Compound	Symmetry	Case	Functional	Remark	Adsorption energy ΔE_H calculated with the BEEF-vdW functional [eV]
ReSiTa(231)	Ima2, orthorhombic	-	BEEF-vdW, on RPBE's structures	-	-0.88
GeNaZn(010)	Imm2, orthorhombic	slab: large	BEEF-vdW, on RPBE's structures	relaxed again to a volume 11% larger than its try's	-0.19